Simulation summary

Within VASP (HSE06 single points, Freysoldt), three-coordinated O vacancy next to Ti and Al dopants in HfO₂ (Δμ(O) = −1.6 eV) (remark: Fermi level 2 eV below the conduction edge) is found to have a defect formation energy of 3.43 eV.